According to HISS, an O vacancy with added H near the interface of orthorhombic Hf0.5Zr0.5O2(100) on amorphous SiO2 (located 0.7 Å inside the orthorhombic Hf0.5Zr0.5O2 layer from interface 1) (remark: one site in one model; the same calculation in HSE06 missed its lab check) has a transition level above valence band of orthorhombic Hf0.5Zr0.5O2 (+1/0) of 5.89 eV. At the r2SCAN level, an O vacancy near the interface of orthorhombic Hf0.5Zr0.5O2(100) on amorphous Al2O3 (0.0 Å into the amorphous Al2O3 from interface 1, at a site bonded to 2 Al + 1 Hf + 1 Zr) (remark: one site in one model; the glass itself may hold the carrier; the same calculation in HSE06 missed its lab check) shows a transition level above valence band of orthorhombic Hf0.5Zr0.5O2 (+1/0) of 3.74 eV.